DFT results

r²SCAN predicts that wurtzite AlN in which Zn replaces 6.25% of the cations and 2.08% of the N sites are left vacant for charge compensation (stress-free, one quasi-random Al45Zn3N47 cell) (remark: not checked against measurements) has a unit-cell parameter a of 3.125 Å and a c-axis length of 5.001 Å. r2SCAN+rVV10 predicts that a bilayer of MoSSe (Se-Mo-S from the bottom) on WSe2 sliding from AbA BaB to AbA CbC stacking (sites lettered from the bottom, anions in capitals, strained to a common lattice) (remark: not checked against measurements) has an interlayer E_bind for AbA BaB stacking of 21.90 meV/Å², an interlayer sliding barrier starting from the AbA BaB configuration of 26.35 meV per unit cell, a sliding barrier per area (initial stacking AbA BaB) of 2.847 meV/Å², an activation energy for interlayer sliding from AbA CbC stacking of 2.99 meV per unit cell and a maximum shear stress along the interlayer sliding path out of AbA BaB of 587 MPa.